Computed values

* missing O atom with 2 H atoms added, near the boundary of amorphous HfO2 on amorphous SiO2, 2.0 Å into the amorphous HfO2 from interface 1: HISS (remark: one site in one model; a metastable level in HSE06; the same calculation in HSE06 missed its lab check) +2/+1 CTL referenced to the VBM of amorphous HfO2 5.58 eV, +1/0 CTL referenced to the VBM of amorphous HfO2 2.99 eV